r2SCAN meta-GGA predicts that Am(BF4)3 [P63/m] has an electron density of states mass of 25 m_e, an effective density of conduction states at 300 K of 3e+21 per cm³, a distance to the next conduction band of its spin of 0.00 eV, a distance to the conduction bottom of the other spin of 2.59 eV, a hole density of states mass of 28 m_e and an effective density of valence states at 300 K of 3.7e+21 per cm³. r2SCAN meta-GGA predicts that RbLiCu2(SO4)2(OH)·H2O [Cm] has an electron density of states mass of 9.7 m_e, an effective density of conduction states at 300 K of 7.6e+20 per cm³, a distance to the next conduction band of its spin of 2.30 eV, a distance to the conduction bottom of the other spin of 2.33 eV, a hole mass of 43 m_e and a hole density of states mass of 10 m_e.